compound, space group, theory, result, observed
tetragonal CoMn, No. 123, r²SCAN, density 7.99 g cm⁻³; energy relative to competing phases 122 meV per atom; E_coh 4.04 eV per atom; DOS at the Fermi level 0.49 per eV per atom, -
orthorhombic IrMoSi, No. 62, r²SCAN, density 12.35 g cm⁻³; energy relative to competing phases -35 meV per atom; E_coh 6.37 eV per atom; DOS at the Fermi level 0.27 per eV per atom, -
monoclinic F5InMg, No. 15, r2SCAN+rVV10, formation energy per atom -3.26 eV per atom, -
Ga8O5(BO4)(BO3)3, Cm, HSE06, calculated band gap 4.82 eV, "Ga8O5(BO4)(BO3)3 (C2/m): band gap 4.46 eV (powder, sol-gel synthesis)"